crystal  case  theory  remark  Cl-Zn separation at the saddle point (bond formed in the reaction) [Å]  C-F separation at the saddle point (bond formed in the reaction) [Å]  C-Cl separation at the saddle point (bond broken in the reaction) [Å]  F-Zn separation at the saddle point (bond broken in the reaction) [Å]  lower limit of the imaginary vibrational frequency at the transition state [cm^-1]
fluorinated w-ZnO(10-10) (11.9 F/nm²)  ligand transfer F* + CH3COCl → Cl* + CH3COF, which hands Cl to a top Zn atom (originally bonded to 4 F and 1 O), 1.34 nm² cell  r²SCAN+rVV10  the surface is metastable, as it has a lower form  2.43  2.59  2.48  2.03  56